Task: estimate the HSE06 result for UTiNb2O10 (Fddd, no. 70).
Answer: lattice thermal conductivity along a at 300 K by the Boltzmann equation in HSE06 3.96 W/(m K), lattice thermal conductivity along b at 300 K by the Boltzmann equation in HSE06 3.52 W/(m K), lattice thermal conductivity along c at 300 K by the Boltzmann equation in HSE06 2.79 W/(m K), free path beyond which half of the heat is carried at 300 K by the Boltzmann equation in HSE06 12.5 nm, mean lattice thermal conductivity with one isotope of each element at 300 K by the Boltzmann equation in HSE06 3.43 W/(m K) and share of the heat-carrying phonons' scattering that is by four-phonon collisions at 300 K by the Boltzmann equation in HSE06 9.4 %

Q: What does HSE06 give for Sr3Ge2B6O16 (P-1, no. 2)?
A: The lattice thermal conductivity along a at 300 K by the Boltzmann equation in HSE06 is 3.43 W/(m K), the lattice thermal conductivity along b at 300 K by the Boltzmann equation in HSE06 is 2.00 W/(m K), the lattice thermal conductivity along c at 300 K by the Boltzmann equation in HSE06 is 3.79 W/(m K), the free path beyond which half of the heat is carried at 300 K by the Boltzmann equation in HSE06 is 24.1 nm, the mean lattice thermal conductivity with one isotope of each element at 300 K by the Boltzmann equation in HSE06 is 3.08 W/(m K) and the share of the heat-carrying phonons' scattering that is by four-phonon collisions at 300 K by the Boltzmann equation in HSE06 is 10.0 %.